Relaxed structures from a DFT study of La on Hf's site near the interface of amorphous HfO2 on amorphous InGaZn4O7

They can include metastable forms and reference structures, such as a clean host or a free molecule. Learned potentials proposed many of the starting structures, and made any amorphous part.

A periodic cell (Ga11Hf39In11LaO157Zn44, charge -1), relaxed in r2SCAN:
263
Lattice="11 0 0 0 11 0 0 0 26.5684" pbc="T T T"
O 4.376 8.637 0.177
O 10.947 7.128 0.563
O 2.947 6.491 0.685
In 1.446 2.517 0.864
O 6.772 8.967 0.906
O 9.709 9.502 0.857
Zn 7.343 7.105 1.117
Zn 0.155 10.779 1.063
O 6.174 5.55 1.329
Zn 5.907 1.793 1.434
O 1.294 4.482 1.492
Zn 2.853 8.366 1.499
O 1.853 9.961 1.515
O 5.172 10.982 1.53
In 7.985 10.502 1.599
O 10.848 1.567 2.033
Zn 4.427 6.014 1.984
Zn 3.325 0.063 2.149
Zn 10.152 7.932 2.179
O 7.795 1.434 2.331
O 2.623 1.859 2.478
Zn 5.541 9.125 2.506
O 5.394 3.246 2.57
O 8.899 4.12 2.676
Zn 6.924 4.363 2.703
Ga 9.294 2.357 2.792
O 8.421 7.254 2.776
O 4.245 7.792 2.896
Zn 1.476 5.173 3.236
O 3.458 5.408 3.616
O 0.115 6.503 3.633
O 7.05 9.944 3.572
Zn 0.988 1.837 3.718
In 3.74 3.209 3.742
O 10.266 9.178 3.885
O 3.996 10.581 3.992
In 9.04 5.719 4.118
Zn 5.795 0.242 4.354
O 1.724 3.52 4.444
O 9.966 1.873 4.524
Zn 8.222 8.735 4.52
O 7.093 4.875 4.623
Ga 3.621 7.026 4.628
O 2.197 8.35 4.559
Ga 0.409 7.954 4.737
Zn 10.163 10.935 4.729
O 5.042 2.055 5.015
O 1.268 0.283 5.07
Ga 2.751 10.029 5.154
Zn 6.381 3.351 5.473
O 8.274 7.192 5.664
O 5.066 7.368 5.71
O 10.053 4.96 5.845
Zn 1.054 4.7 5.919
Zn 9.574 3.07 6.115
Zn 6.532 6.13 6.105
O 8.889 10.337 6.07
O 2.409 6.095 6.241
O 6.025 10.837 6.344
O 0.09 7.903 6.533
Ga 1.182 1.363 6.615
O 7.781 2.405 6.709
Zn 5.386 8.981 6.73
Zn 4.697 1.29 6.755
Ga 7.707 0.481 6.91
O 0.482 3.017 6.909
O 5.34 4.482 6.863
O 3.337 9.476 6.851
O 2.86 1.107 7.32
In 9.466 6.571 7.32
Zn 10.273 9.556 7.356
Zn 3.714 5.292 7.494
Zn 2.011 7.674 7.506
O 0.009 0.372 7.635
O 7.615 5.517 7.943
O 6.364 8.339 8.328
In 6.575 3.641 8.409
Ga 2.686 10.468 8.419
O 5.224 2.007 8.488
O 7.683 0.273 8.717
Zn 0.632 3.864 8.722
O 10.657 5.534 8.714
O 9.41 8.38 8.703
O 1.377 9.16 8.66
O 3.479 6.92 8.829
O 2.597 4.156 8.871
Zn 3.319 2.374 9.214
Ga 0.224 0.907 9.401
Zn 4.657 8.362 9.439
In 6.751 6.435 9.601
O 4.196 10.252 9.558
Zn 5.747 0.567 9.666
O 2.041 0.804 9.739
O 10.624 2.572 9.771
In 7.731 9.353 9.754
O 5.326 4.887 9.993
In 10.973 8.917 10.258
O 10.055 10.868 10.317
Zn 8.331 1.367 10.385
O 7.382 3.114 10.384
In 3.256 5.543 10.445
Ga 10.303 5.892 10.466
O 6.061 7.96 10.833
O 8.444 6.085 10.869
O 4.105 2.053 11.014
O 0.602 7.073 10.978
O 6.967 10.996 11.086
Zn 5.578 3.349 11.334
O 8.95 8.838 11.447
In 3.3 10.971 11.5
O 1.515 9.755 11.615
Zn 10.836 2.571 11.737
Zn 8.437 4.236 11.652
O 10.435 4.496 11.69
O 2.318 4.522 12.038
O 3.684 6.885 12.113
Zn 9.369 10.611 12.198
O 9.12 1.603 12.306
Zn 2.037 7.992 12.278
Zn 2.782 2.604 12.465
Zn 8.257 7.389 12.498
Ga 5.156 7.936 12.55
O 4.77 9.731 12.465
O 1.109 1.611 12.757
Zn 6.375 10.809 12.931
O 5.208 4 13.128
Zn 0.637 5.284 13.055
O 3.85 0.915 13.429
O 6.528 7.02 13.402
Zn 1.041 10.681 13.467
O 8.192 4.111 13.582
Zn 3.516 5.059 13.569
O 6.616 1.608 13.815
O 1.242 6.976 13.765
O 10.149 9.946 13.849
Ga 8.333 2.283 13.883
O 9.391 6.726 13.916
Zn 6.493 5.092 13.999
O 2.402 9.292 14
Zn 10.687 8.084 14.286
O 7.16 9.606 14.294
O 3.05 3.203 14.407
Zn 4.083 10.24 14.5
O 10.877 4.354 14.611
Hf 4.853 2.265 14.683
O 4.609 8.25 14.761
O 9.417 1.551 15.222
La 1.02 2.446 15.216
Hf 9.287 5.292 15.33
O 3.185 5.859 15.314
Hf 2.547 7.777 15.26
O 1.292 0.189 15.351
Hf 8.753 10.362 15.366
Hf 6.519 7.878 15.502
O 7.24 5.923 15.642
O 4.734 0.718 16.038
O 5.206 3.827 16.02
O 0.642 8.168 16.115
O 8.491 8.404 16.114
O 8.222 3.783 16.274
O 7.496 0.543 16.483
O 10.148 10.139 16.771
Hf 3.503 4.819 17.023
O 5.326 6.56 17.039
O 2.917 8.914 17.011
O 5.917 9.109 17.047
Hf 1.274 10.261 17.044
O 1.991 3.558 17.09
O 9.823 6.105 17.133
Hf 8.68 2.068 17.269
Hf 6.619 4.743 17.387
Hf 10.048 8.093 17.451
Hf 5.819 0.089 17.633
O 1.78 0.934 17.947
O 10.286 3.63 18.081
Hf 4.433 7.967 18.152
O 2.966 6.313 18.346
O 10.11 1.172 18.404
O 7.22 2.913 18.363
O 4.866 4.299 18.514
Hf 0.89 2.522 18.672
O 0.266 9.409 18.736
O 7.676 5.877 18.776
O 8.72 8.685 18.925
O 4.634 9.937 18.921
O 7.5 0.343 18.957
O 5.078 1.528 19.229
Hf 9.558 5.182 19.224
O 0.271 6.87 19.395
O 2.255 3.819 19.594
Hf 9.349 10.636 19.567
O 5.58 7.484 19.817
Hf 4.191 3.271 20.104
Hf 1.832 5.73 20.163
Hf 7.179 2.002 20.315
Hf 7.621 7.706 20.292
O 8.628 3.649 20.388
Hf 1.024 8.79 20.463
O 2.336 10.373 20.51
O 0.565 2.012 20.618
Hf 4.323 10.986 20.557
O 2.707 7.634 20.698
O 10.889 4.707 20.797
O 8.926 1.11 20.893
O 8.943 6.44 20.98
O 10.838 10.372 21.102
O 3.324 1.677 21.214
O 5.891 3.425 21.153
O 3.663 5.173 21.247
O 8.311 9.529 21.291
O 6.143 0.525 21.426
Hf 9.929 2.743 21.635
Hf 4.661 7.339 21.67
Hf 1.563 0.735 21.864
O 4.671 9.454 21.879
O 10.919 8.001 22.118
O 6.668 7.993 22.166
O 1.396 5.955 22.344
Hf 10.197 5.905 22.499
O 7.878 2.554 22.709
O 5.769 5.892 22.695
Hf 6.539 10.045 22.719
Hf 9.827 9.891 22.865
O 10.825 1.152 23.007
O 1.767 3.304 23.011
Hf 6.547 4.075 23.008
O 1.68 9.724 22.991
Hf 2.988 4.734 23.171
O 10.304 3.943 23.253
O 3.568 7.281 23.39
O 8.279 5.49 23.473
Hf 1.532 7.728 23.486
O 8.234 10.894 23.583
O 4.63 3.503 23.663
O 2.345 1.016 23.804
O 8.797 8.284 23.807
Hf 7.083 7.083 24.106
O 5.702 0.601 24.244
Hf 0.544 2.493 24.503
O 10.952 6.724 24.502
O 6.008 8.886 24.522
Hf 7.748 1.516 24.692
O 10.786 9.658 24.719
Hf 4.046 1.898 24.866
Zn 9.135 4.152 24.944
O 2.462 5.688 24.896
O 7.177 3.587 25.006
Hf 1.829 10.445 25.007
O 9.532 2.102 25.145
O 5.582 6.125 25.289
O 2.144 8.429 25.301
Hf 3.905 7.187 25.504
O 2.392 2.913 25.624
Hf 9.835 8.098 25.652
O 3.646 0.035 25.781
O 10.979 4.11 25.783
O 8.184 6.986 25.919
O 0.804 0.878 26.065
Hf 5.543 10.192 26.078
O 7.271 0.396 26.34
Zn 5.892 4.405 26.29
O 5.108 2.6 26.387
Hf 1.089 5.653 26.431

A periodic cell (Ga11Hf39In11LaO157Zn44, net moment 1 μB), relaxed in r2SCAN:
263
Lattice="11 0 0 0 11 0 0 0 26.5684" pbc="T T T"
O 4.372 8.619 0.176
O 10.947 7.109 0.564
O 2.936 6.476 0.688
In 1.459 2.497 0.846
O 6.775 8.96 0.907
O 9.713 9.489 0.863
Zn 7.339 7.098 1.115
Zn 0.164 10.764 1.055
O 6.176 5.54 1.33
Zn 5.914 1.778 1.413
O 1.285 4.458 1.483
Zn 2.843 8.353 1.486
O 5.166 10.97 1.536
O 1.842 9.943 1.566
In 7.991 10.502 1.583
O 10.859 1.554 2.026
Zn 4.428 6.011 1.972
Zn 3.325 0.047 2.16
Zn 10.171 7.928 2.173
O 7.803 1.425 2.334
O 2.631 1.85 2.469
Zn 5.538 9.127 2.496
O 5.422 3.22 2.581
O 8.916 4.113 2.662
Zn 6.941 4.352 2.687
Ga 9.306 2.348 2.773
O 8.432 7.247 2.779
O 4.25 7.787 2.89
Zn 1.486 5.163 3.218
O 3.463 5.401 3.611
O 0.128 6.496 3.646
O 7.054 9.939 3.571
Zn 0.995 1.828 3.707
In 3.748 3.198 3.723
O 10.265 9.165 3.898
O 4.006 10.575 4.013
In 9.067 5.697 4.104
Zn 5.808 0.242 4.35
O 1.735 3.507 4.439
Zn 8.217 8.67 4.43
O 9.97 1.871 4.513
O 7.118 4.871 4.612
Ga 3.63 7.028 4.604
O 2.202 8.34 4.561
Zn 10.152 10.932 4.702
Ga 0.415 7.95 4.75
O 5.046 2.051 5.02
O 1.276 0.281 5.075
Ga 2.746 10.019 5.153
Zn 6.381 3.353 5.445
O 8.297 7.19 5.655
O 5.064 7.361 5.711
O 10.073 4.953 5.849
Zn 1.07 4.679 5.903
Zn 9.58 3.063 6.093
Zn 6.553 6.135 6.073
O 8.916 10.389 6.096
O 2.399 6.088 6.248
O 6.032 10.84 6.36
Ga 1.201 1.343 6.62
O 0.112 7.931 6.559
O 7.785 2.416 6.719
Zn 5.391 8.985 6.697
Zn 4.698 1.289 6.752
Ga 7.708 0.499 6.916
O 0.477 2.985 6.909
O 5.374 4.494 6.852
O 3.304 9.469 6.867
In 9.496 6.567 7.301
Zn 10.223 9.56 7.346
O 2.875 1.118 7.364
Zn 3.741 5.3 7.445
Zn 2.017 7.666 7.525
O 0.134 0.284 7.694
O 7.666 5.508 7.933
O 6.381 8.34 8.296
In 6.614 3.639 8.381
Ga 2.685 10.451 8.441
O 5.257 2.01 8.489
O 7.725 0.278 8.734
Zn 0.663 3.879 8.691
O 10.702 5.561 8.718
O 9.419 8.385 8.728
O 2.627 4.138 8.845
O 3.52 6.896 8.819
O 1.48 9.076 8.831
Zn 3.346 2.355 9.18
Ga 0.269 0.916 9.428
Zn 4.665 8.367 9.382
O 4.237 10.261 9.541
Zn 5.787 0.546 9.619
In 6.772 6.445 9.551
O 2.079 0.78 9.793
O 10.68 2.588 9.768
In 7.721 9.352 9.756
O 5.372 4.889 9.968
In 10.941 8.929 10.288
Zn 8.315 1.391 10.396
O 7.41 3.143 10.38
In 3.325 5.482 10.402
Ga 10.276 5.885 10.45
O 10.13 10.886 10.385
O 6.108 7.985 10.789
O 8.433 6.117 10.874
O 4.096 2.126 11.026
O 6.96 0.019 11.107
O 0.521 7.088 11.075
Zn 5.619 3.372 11.325
In 3.357 0.028 11.49
O 8.932 8.879 11.462
Zn 10.833 2.613 11.72
Zn 8.428 4.272 11.669
O 10.434 4.532 11.72
O 1.636 9.755 11.808
O 2.285 4.619 12.04
O 3.743 6.872 12.048
Zn 2.122 7.927 12.049
Zn 9.3 10.659 12.205
O 9.116 1.666 12.294
Zn 2.791 2.682 12.422
Ga 5.18 7.976 12.448
O 4.717 9.729 12.439
Zn 8.228 7.426 12.506
O 1.117 1.63 12.763
Zn 6.285 10.846 12.942
Zn 0.632 5.553 12.995
O 5.23 4.073 13.093
O 6.464 7.094 13.433
Zn 1.032 10.739 13.425
O 3.869 0.92 13.456
O 8.213 4.173 13.606
Zn 3.535 5.13 13.566
O 1.366 7.323 13.719
O 6.604 1.656 13.804
O 10.176 10.074 13.843
Ga 8.312 2.334 13.871
O 9.421 6.845 13.9
Zn 6.478 5.128 14.047
O 3.086 3.263 14.326
Zn 10.694 8.209 14.32
O 7.133 9.663 14.281
O 10.983 4.69 14.634
Hf 4.866 2.33 14.686
Zn 4.016 10.408 14.729
O 4.434 8.443 14.77
La 0.962 2.698 15.019
O 2.02 10.036 14.987
O 9.402 1.605 15.19
Hf 9.269 5.405 15.34
O 3.131 5.929 15.33
Hf 2.537 7.842 15.351
Hf 8.716 10.406 15.364
Hf 6.461 7.946 15.505
O 7.238 6.002 15.643
O 5.236 3.912 15.96
O 4.755 0.825 16.086
O 8.417 8.451 16.128
O 0.614 8.035 16.162
O 8.272 3.855 16.28
O 7.55 0.554 16.55
O 10.236 10.087 16.601
O 1.01 1.195 16.673
O 2.057 3.534 17.007
Hf 3.514 4.848 17.043
O 5.301 6.603 17.006
O 5.861 9.161 17.019
Hf 1.264 10.232 17.021
O 9.788 6.112 17.172
O 2.873 8.807 17.185
Hf 8.76 2.126 17.265
Hf 6.639 4.748 17.4
Hf 10.008 8.102 17.45
Hf 5.843 0.13 17.699
O 10.336 3.565 18.076
Hf 4.447 7.967 18.205
O 7.24 2.881 18.329
O 10.067 1.082 18.427
O 2.984 6.27 18.397
O 2.113 0.547 18.454
Hf 0.954 2.354 18.487
O 4.892 4.274 18.485
O 0.264 9.382 18.677
O 7.675 5.851 18.784
O 8.705 8.678 18.938
O 7.446 0.291 19.045
O 4.713 9.918 18.969
O 5.09 1.524 19.243
Hf 9.571 5.147 19.227
O 0.282 6.85 19.413
O 2.243 3.756 19.492
Hf 9.308 10.624 19.626
O 5.596 7.435 19.844
Hf 4.169 3.252 20.093
Hf 1.829 5.657 20.162
Hf 7.624 7.683 20.321
Hf 7.174 1.996 20.351
O 8.649 3.615 20.355
Hf 1.008 8.726 20.425
O 0.58 1.968 20.521
O 2.352 10.313 20.535
Hf 4.329 10.976 20.578
O 2.697 7.592 20.718
O 10.9 4.68 20.791
O 8.92 1.099 20.935
O 8.95 6.4 20.971
O 5.882 3.434 21.133
O 10.839 10.324 21.083
O 3.323 1.666 21.209
O 3.623 5.09 21.241
O 8.304 9.505 21.317
O 6.127 0.525 21.464
Hf 9.995 2.726 21.578
Hf 4.655 7.334 21.689
Hf 1.555 0.725 21.831
O 4.673 9.434 21.892
O 10.919 7.969 22.103
O 6.669 7.973 22.182
O 1.388 5.917 22.353
Hf 10.192 5.88 22.509
O 7.832 2.538 22.693
O 5.745 5.877 22.696
Hf 6.543 10.028 22.737
Hf 9.839 9.864 22.869
O 10.826 1.141 22.967
O 1.73 3.257 22.965
Hf 6.523 4.058 23.007
O 1.649 9.705 22.989
O 10.285 3.915 23.228
Hf 2.955 4.679 23.174
O 3.564 7.269 23.4
O 8.268 5.473 23.473
Hf 1.534 7.705 23.472
O 8.242 10.87 23.591
O 4.612 3.469 23.653
O 2.347 0.99 23.784
O 8.807 8.256 23.805
Hf 7.082 7.064 24.117
O 5.696 0.576 24.255
Hf 0.525 2.468 24.489
O 10.953 6.707 24.5
O 6.017 8.873 24.53
Hf 7.741 1.504 24.672
O 10.774 9.656 24.731
Hf 4.04 1.869 24.862
Zn 9.122 4.131 24.93
O 2.459 5.662 24.895
O 7.165 3.568 25.007
Hf 1.823 10.426 24.987
O 9.528 2.078 25.127
O 5.579 6.11 25.294
O 2.135 8.411 25.295
Hf 3.896 7.165 25.505
O 2.376 2.905 25.588
Hf 9.838 8.082 25.651
O 3.633 0.015 25.786
O 10.966 4.095 25.76
O 8.184 6.976 25.925
O 0.806 0.861 26.057
Hf 5.537 10.179 26.08
O 7.254 0.405 26.344
Zn 5.882 4.389 26.289
O 5.078 2.596 26.392
Hf 1.079 5.63 26.42

A periodic cell (Ga11Hf39In11LaO157Zn44, charge -1), relaxed in r2SCAN:
263
Lattice="11 0 0 0 11 0 0 0 26.5684" pbc="T T T"
O 4.374 8.617 0.162
O 10.949 7.105 0.579
O 2.939 6.472 0.671
In 1.467 2.511 0.831
O 6.773 8.961 0.905
O 9.705 9.489 0.9
Zn 7.332 7.099 1.118
Zn 0.143 10.779 1.05
O 6.17 5.54 1.337
Zn 5.919 1.775 1.39
O 1.285 4.468 1.466
Zn 2.832 8.356 1.452
O 1.835 9.951 1.534
O 5.165 10.967 1.538
In 7.981 10.504 1.591
O 10.86 1.567 2.026
Zn 4.421 6.022 1.96
Zn 3.319 0.05 2.139
Zn 10.169 7.931 2.182
O 7.803 1.424 2.354
O 2.631 1.856 2.457
Zn 5.527 9.131 2.487
O 5.436 3.202 2.588
O 8.916 4.116 2.666
Zn 6.941 4.351 2.686
Ga 9.307 2.351 2.776
O 8.428 7.249 2.783
O 4.234 7.795 2.879
Zn 1.485 5.17 3.201
O 3.464 5.406 3.604
O 7.042 9.936 3.573
Zn 0.998 1.836 3.698
In 3.75 3.202 3.711
O 0.129 6.498 3.652
O 10.265 9.167 3.907
O 3.995 10.588 4.003
In 9.063 5.703 4.106
Zn 5.798 0.249 4.341
O 1.736 3.516 4.428
Zn 8.214 8.681 4.435
O 9.974 1.877 4.517
O 7.114 4.878 4.611
Ga 3.627 7.036 4.597
O 2.199 8.349 4.56
Zn 10.155 10.938 4.703
Ga 0.416 7.952 4.755
O 5.039 2.057 5.019
O 1.274 0.289 5.068
Ga 2.745 10.028 5.15
Zn 6.378 3.357 5.44
O 8.295 7.198 5.656
O 5.063 7.372 5.702
O 10.07 4.961 5.848
Zn 1.07 4.691 5.892
Zn 9.58 3.071 6.094
Zn 6.55 6.143 6.074
O 8.911 10.392 6.089
O 2.4 6.1 6.241
O 6.027 10.844 6.353
Ga 1.2 1.353 6.611
O 0.113 7.939 6.563
O 7.783 2.423 6.709
Zn 5.382 8.988 6.709
Zn 4.698 1.294 6.751
O 5.369 4.503 6.843
Ga 7.704 0.505 6.909
O 0.483 2.999 6.899
O 3.302 9.476 6.862
In 9.491 6.58 7.303
Zn 10.221 9.573 7.35
O 2.873 1.123 7.35
Zn 3.74 5.315 7.444
Zn 2.02 7.682 7.527
O 0.122 0.305 7.683
O 7.657 5.526 7.927
O 6.373 8.353 8.306
In 6.607 3.655 8.379
Ga 2.688 10.465 8.439
O 5.255 2.02 8.483
O 7.726 0.288 8.723
Zn 0.671 3.893 8.683
O 10.707 5.572 8.705
O 9.414 8.398 8.725
O 2.633 4.153 8.837
O 3.522 6.917 8.816
O 1.472 9.1 8.822
Zn 3.349 2.37 9.18
Ga 0.273 0.933 9.421
Zn 4.669 8.382 9.422
O 4.235 10.277 9.537
Zn 5.783 0.56 9.622
In 6.77 6.464 9.556
O 2.083 0.802 9.78
O 10.684 2.606 9.752
In 7.719 9.367 9.767
O 5.373 4.901 9.95
In 10.94 8.948 10.291
Zn 8.317 1.4 10.384
O 7.413 3.158 10.363
In 3.332 5.502 10.4
Ga 10.287 5.902 10.438
O 10.135 10.902 10.374
O 6.117 7.997 10.813
O 8.445 6.136 10.855
O 4.104 2.142 11.024
O 0.538 7.105 11.047
O 6.965 0.03 11.091
Zn 5.631 3.387 11.325
In 3.354 0.058 11.502
O 8.945 8.902 11.463
Zn 10.833 2.631 11.71
Zn 8.434 4.295 11.654
O 10.442 4.55 11.705
O 1.641 9.782 11.808
O 2.287 4.648 12.027
O 3.76 6.9 12.027
Zn 2.142 7.955 12.025
Zn 9.339 10.679 12.217
O 9.116 1.678 12.258
Zn 2.788 2.715 12.407
O 4.743 9.767 12.408
Zn 8.229 7.447 12.5
Ga 5.176 8.006 12.505
O 1.125 1.64 12.727
Zn 6.321 10.837 12.94
Zn 0.625 5.591 12.993
O 5.23 4.113 13.069
O 6.486 7.106 13.44
O 3.828 0.926 13.472
Zn 1.058 10.759 13.454
O 8.206 4.177 13.577
Zn 3.537 5.165 13.562
O 6.569 1.675 13.734
O 1.394 7.355 13.684
Ga 8.282 2.339 13.828
O 10.208 10.073 13.843
O 9.44 6.841 13.859
Zn 6.487 5.135 14.043
O 3.108 3.294 14.294
Zn 10.706 8.204 14.312
O 7.169 9.673 14.285
O 10.986 4.716 14.621
Hf 4.862 2.337 14.667
O 4.454 8.453 14.714
Zn 4.042 10.415 14.745
La 0.975 2.728 14.992
O 2.034 10.102 15.037
O 9.34 1.574 15.121
Hf 9.286 5.439 15.348
O 3.138 5.953 15.331
Hf 2.528 7.873 15.361
Hf 8.759 10.381 15.393
Hf 6.496 7.94 15.52
O 7.251 5.989 15.64
O 5.26 3.919 15.936
O 4.801 0.837 16.068
O 0.61 7.902 16.107
O 8.449 8.415 16.138
O 8.317 3.856 16.246
O 7.624 0.506 16.622
O 0.624 1.294 16.595
O 10.284 10.033 16.619
O 2.145 3.475 16.97
Hf 3.547 4.853 17.028
O 5.315 6.616 16.987
O 5.869 9.168 17.009
Hf 1.321 10.426 17.079
Hf 8.888 2.129 17.211
O 9.786 6.098 17.189
O 2.886 8.822 17.168
Hf 6.679 4.705 17.387
Hf 10.116 8.09 17.475
Hf 5.875 0.131 17.705
O 10.345 3.554 18.076
Hf 4.452 7.976 18.187
O 7.307 2.819 18.279
O 2.183 0.642 18.4
Hf 1.043 2.291 18.446
O 3.004 6.267 18.39
O 10.028 1.05 18.508
O 4.929 4.263 18.466
O 0.384 9.381 18.662
O 7.675 5.817 18.779
O 8.77 8.646 18.964
O 4.706 9.921 18.957
O 7.391 0.204 19.125
O 5.115 1.531 19.242
Hf 9.592 5.123 19.197
O 0.281 6.836 19.363
O 2.266 3.77 19.46
Hf 9.275 10.607 19.659
O 5.604 7.431 19.836
Hf 4.177 3.246 20.074
Hf 1.831 5.656 20.139
Hf 7.175 1.983 20.326
Hf 7.636 7.662 20.307
O 8.648 3.598 20.357
Hf 1.037 8.751 20.437
O 0.59 1.966 20.522
Hf 4.324 10.975 20.57
O 2.7 7.567 20.726
O 2.382 10.267 20.685
O 10.907 4.684 20.782
O 8.895 1.088 20.972
O 8.945 6.377 20.969
O 5.893 3.432 21.122
O 10.833 10.313 21.087
O 3.331 1.677 21.199
O 3.62 5.067 21.246
O 8.3 9.491 21.348
O 6.108 0.536 21.489
Hf 10.003 2.71 21.555
Hf 4.664 7.324 21.682
Hf 1.562 0.745 21.835
O 4.712 9.415 21.87
O 10.927 7.936 22.099
O 6.687 7.939 22.179
O 1.393 5.89 22.356
Hf 10.193 5.865 22.488
O 7.821 2.528 22.727
O 5.73 5.867 22.716
Hf 6.573 10.009 22.706
O 1.715 3.204 22.937
Hf 9.878 9.854 22.9
O 10.822 1.124 22.981
Hf 6.511 4.043 23.003
O 1.532 9.688 23.059
O 10.284 3.898 23.216
Hf 2.934 4.631 23.157
O 3.578 7.326 23.403
O 8.268 5.461 23.476
Hf 1.539 7.674 23.477
O 4.604 3.446 23.644
O 8.255 10.852 23.608
O 2.365 0.953 23.793
O 8.83 8.235 23.813
Hf 7.09 7.056 24.114
O 5.696 0.582 24.28
Hf 0.502 2.463 24.487
O 10.962 6.701 24.519
O 6.039 8.876 24.523
Hf 7.741 1.498 24.659
O 10.721 9.696 24.816
Hf 4.035 1.851 24.861
Zn 9.108 4.13 24.917
O 2.466 5.669 24.862
O 7.148 3.564 25.018
Hf 1.801 10.411 25.015
O 9.52 2.085 25.145
O 5.585 6.113 25.305
O 2.11 8.394 25.315
Hf 3.905 7.166 25.487
O 2.363 2.919 25.558
O 10.959 4.107 25.749
Hf 9.836 8.074 25.665
O 3.629 0.008 25.804
O 8.18 6.971 25.936
O 0.804 0.881 26.069
Hf 5.542 10.18 26.067
Zn 5.871 4.386 26.29
O 7.241 0.425 26.365
O 5.036 2.609 26.407
Hf 1.079 5.641 26.393
